DFT results

r2SCAN+D3(BJ)-ATM run on 1T-Se₂Ti, Cd atom occupying a Ti lattice site (Cd(Ti)), substituted fraction x = 1/9 finished: density of states N(E) averaged over approximately EF ± 0.4 eV = 0.291 states/eV per atom
r2SCAN+SOC run on HfSi₂TaW₂ in #42, Ti atom occupying a W lattice site (Ti(W)), 25% Ti doping finished: density of states N(E) averaged over approximately EF ± 0.4 eV = 0.568 states/eV per atom